DFT results

| compound | space group | method | remark | E_f [eV/atom] |
|---|---|---|---|---|
| trigonal Sn3S2Se4 | P3m1 | LAK | doubtful: it includes the strain energy of another functional's geometry | -0.38 |
| hexagonal Sr2Pt5Cd5 | P-6m2 | PBE | - | -0.47 |